[DFT (r2SCAN)] Y2Zn3Sn3 (space group Pmmm): unscreened Drude plasma frequency ħω_p = 5.60 eV, minimum unscreened plasma energy over polarizations = 5.33 eV, lowest plasmon energy = 13.74 eV, negative of the ratio of the real to the imaginary part of the permittivity at 633 nm = 0.49, solar energy absorption of an opaque layer = 29 %, T_vis of a 10 nm film = 17 %
[DFT (r2SCAN)] MgFeRhIr (space group F-43m, no. 216): unscreened Drude plasma frequency ħω_p = 5.17 eV, lowest plasmon energy = 16.83 eV, solar energy absorption of an opaque layer = 40 %, T_vis of a 10 nm film = 15 %, average interband contribution to Im(ε) in the 800–2500 nm range = 20
[r2SCAN+rVV10] BiSc3Te2 (space group I4/mmm, no. 139): unscreened Drude plasma frequency ħω_p = 4.38 eV, lowest plasmon energy = 16.22 eV, solar energy absorption of an opaque layer = 58 %, T_vis of a 10 nm film = 49 %, energy width ΔE of the hyperbolic window = 0.00 eV, average interband contribution to Im(ε) in the 800–2500 nm range = 6.0
[DFT (r2SCAN)] Y8PSe3S4 (space group R-3m): unscreened Drude plasma frequency ħω_p = 3.84 eV, minimum unscreened plasma energy over polarizations = 3.60 eV, lowest plasmon energy = 17.31 eV, negative of the ratio of the real to the imaginary part of the permittivity at 633 nm = 1.3, solar energy absorption of an opaque layer = 39 %, T_vis of a 10 nm film = 71 %
[DFT (r2SCAN)] MoPdPt6 (space group P4/mmm, no. 123): unscreened Drude plasma frequency ħω_p = 4.48 eV, minimum unscreened plasma energy over polarizations = 2.69 eV, negative of the ratio of the real to the imaginary part of the permittivity at 633 nm = 0.59, solar energy absorption of an opaque layer = 25 %, T_vis of a 10 nm film = 11 %, energy width ΔE of the hyperbolic window = 0.00 eV
[r2SCAN+rVV10] AuSn2GeTe4 (space group P2/m, no. 10): unscreened Drude plasma frequency ħω_p = 4.21 eV, minimum unscreened plasma energy over polarizations = 3.87 eV, lowest plasmon energy = 15.35 eV, negative of the ratio of the real to the imaginary part of the permittivity at 633 nm = 0.31, solar energy absorption of an opaque layer = 30 %, T_vis of a 10 nm film = 12 %
[DFT (r2SCAN)] LaMg2CuAu4 (space group R-3m, no. 166): unscreened Drude plasma frequency ħω_p = 4.95 eV, minimum unscreened plasma energy over polarizations = 3.65 eV, lowest plasmon energy = 10.01 eV, negative of the ratio of the real to the imaginary part of the permittivity at 633 nm = 0.99, solar energy absorption of an opaque layer = 32 %, T_vis of a 10 nm film = 28 %
[DFT (r2SCAN)] Pd3PtGa (space group Pnma): unscreened Drude plasma frequency ħω_p = 3.46 eV, minimum unscreened plasma energy over polarizations = 3.16 eV, negative of the ratio of the real to the imaginary part of the permittivity at 633 nm = 0.41, solar energy absorption of an opaque layer = 35 %, T_vis of a 10 nm film = 23 %, energy width ΔE of the hyperbolic window = 0.00 eV
[DFT (r2SCAN)] Hf10AuSn7 (space group P-31m): unscreened Drude plasma frequency ħω_p = 2.79 eV, minimum unscreened plasma energy over polarizations = 1.90 eV, lowest plasmon energy = 16.35 eV, solar energy absorption of an opaque layer = 47 %, T_vis of a 10 nm film = 27 %, energy width ΔE of the hyperbolic window = 0.00 eV
[DFT (r2SCAN)] Gd2Tl (space group P6_3/mmc, no. 194): unscreened Drude plasma frequency ħω_p = 2.06 eV, solar energy absorption of an opaque layer = 49 %, T_vis of a 10 nm film = 31 %, average interband contribution to Im(ε) in the 800–2500 nm range = 28
[DFT (r2SCAN)] MgZnAl (space group Pnma, no. 62): unscreened Drude plasma frequency ħω_p = 5.95 eV, minimum unscreened plasma energy over polarizations = 4.48 eV, lowest plasmon energy = 13.27 eV, negative of the ratio of the real to the imaginary part of the permittivity at 633 nm = 0.34, solar energy absorption of an opaque layer = 25 %, T_vis of a 10 nm film = 9 %
[DFT (r2SCAN)] TbCu4Al8 (space group I4/mmm, no. 139): unscreened Drude plasma frequency ħω_p = 4.50 eV, minimum unscreened plasma energy over polarizations = 4.42 eV, lowest plasmon energy = 16.30 eV, negative of the ratio of the real to the imaginary part of the permittivity at 633 nm = 0.09, solar energy absorption of an opaque layer = 33 %, T_vis of a 10 nm film = 13 %
[DFT (r2SCAN)] Y2PtGa10 (space group I4/mmm, no. 139): unscreened Drude plasma frequency ħω_p = 3.80 eV, minimum unscreened plasma energy over polarizations = 1.87 eV, lowest plasmon energy = 14.30 eV, negative of the ratio of the real to the imaginary part of the permittivity at 633 nm = 0.06, solar energy absorption of an opaque layer = 36 %, T_vis of a 10 nm film = 13 %
[DFT (r2SCAN)] Y6In5Al (space group Cmmm, no. 65): unscreened Drude plasma frequency ħω_p = 3.64 eV, minimum unscreened plasma energy over polarizations = 3.59 eV, lowest plasmon energy = 12.59 eV, negative of the ratio of the real to the imaginary part of the permittivity at 633 nm = 0.15, solar energy absorption of an opaque layer = 40 %, T_vis of a 10 nm film = 18 %
[DFT (r2SCAN)] Ba2Mg3Zn6 (space group Cmmm, no. 65): unscreened Drude plasma frequency ħω_p = 4.26 eV, minimum unscreened plasma energy over polarizations = 3.81 eV, lowest plasmon energy = 10.20 eV, negative of the ratio of the real to the imaginary part of the permittivity at 633 nm = 0.95, solar energy absorption of an opaque layer = 30 %, T_vis of a 10 nm film = 34 %
[DFT (r2SCAN)] Sm2Rh3Ge (space group R-3m, no. 166): unscreened Drude plasma frequency ħω_p = 4.46 eV, minimum unscreened plasma energy over polarizations = 3.74 eV, lowest plasmon energy = 13.03 eV, negative of the ratio of the real to the imaginary part of the permittivity at 633 nm = 0.04, solar energy absorption of an opaque layer = 40 %, T_vis of a 10 nm film = 20 %